Computed values

| compound | symmetry | theory | remark | formation energy [eV per atom] |
|---|---|---|---|---|
| Pt2AuGa2 intermetallic | P4/mbm, No. 127 | DFT (LDA) | doubtful: it includes the strain energy of another functional's geometry | -0.46 |
| YNbN2 (yttrium niobium nitride) | Pnma, No. 62 | r2SCAN+SOC | - | -1.62 |